According to r2SCAN molecular dynamics, the recoil ejection of Cl from the surface of chlorine-terminated silicon (100) in the 2×1 reconstruction (one Cl at each end of every dimer) (kick 50° from the outward normal at a random open azimuth to the Cl atom, which has 1 Cl-Si bond to the surface and is outermost, 1.18 nm² cell at 0 K, one trajectory after a recoil of 5.899 eV) has an attractive force drawing Cl back to the surface after 16.68 fs of 2.24 eV/Å, an attractive force drawing Cl back to the surface after 39.2 fs of 0.79 eV/Å, an attractive force drawing Cl back to the surface after 68.08 fs of -0.01 eV/Å, an attractive force drawing Cl back to the surface after 99.98 fs of 0.04 eV/Å, an attractive force drawing Cl back to the surface after 129.4 fs of 0.01 eV/Å and an attractive force drawing Cl back to the surface after 162.96 fs of 0.05 eV/Å.